First-principles data

crystal & case & theory & remark & trap energy E$_T$ − E$_V$ for the 0/-1 transition, with respect to the a-Si$_3$N$_4$ valence band [eV] & trap energy E$_T$ − E$_V$ for the -1/-2 transition, with respect to the a-Si$_3$N$_4$ valence band [eV] \\
\hline
near-interface B_Si defect on a Si DB site (three N neighbors) in the SiO$_2$/Si$_3$N$_4$ stack & 6.8 Å into the a-Si$_3$N$_4$ from interface 1 & HISS & one site in one model; a metastable level in HSE06; the same calculation in HSE06 missed its lab check & 4.07 & 3.20 \\